Simulation summary

| crystal | symmetry | case | theory | remark | formation energy per atom [eV atom⁻¹] | measured |
|---|---|---|---|---|---|---|
| trigonal GaAlN2 | P3m1, No. 156 | P3m1 order with 25% unlike pairs | SCAN | doubtful: it includes the strain energy of another functional's geometry | -1.09 | - |
| hexagonal ScIn3C3 | P6_3/mmc, No. 194 | - | PET-OMat-S (machine-learned potential) | - | 0.54 | - |
| trigonal InAl5N5As | P3m1, No. 156 | - | DFT (LDA) | doubtful: it includes the strain energy of another functional's geometry | -1.23 | - |
| PbZnSe2 | Cm | - | r²SCAN+rVV10 | - | -0.54 | - |
| monoclinic ZrVC2 | C2/m, No. 12 | - | DFT-r2SCAN | - | -0.67 | - |
| 1T-titanium ditelluride | P-3m1, No. 164 | - | r²SCAN+rVV10 | - | -0.84 | formation enthalpy = -50.9 kcal/mol |
| rhombohedral Sn3Ge4Se4Te3 | R3m, No. 160 | - | DFT-PBEsol | - | -0.25 | - |
| trigonal Hf2S3Se | P3m1, No. 156 | - | PBE+D3(BJ) | - | -1.60 | - |
| hexagonal LaPd5 | P6/mmm, No. 191 | - | DFT-r2SCAN | doubtful: it includes the strain energy of another functional's geometry | -0.60 | - |
| hexagonal HfWN2 | P-6m2, No. 187 | - | DFT-PBEsol | - | -0.95 | - |
| WHfS4 | P-6m2 | - | rev-vdW-DF2 | - | -1.16 | - |
| tetragonal Gd2AuSb4 | P-4m2, No. 115 | - | SevenNet-0 (machine-learned potential) | - | -0.74 | - |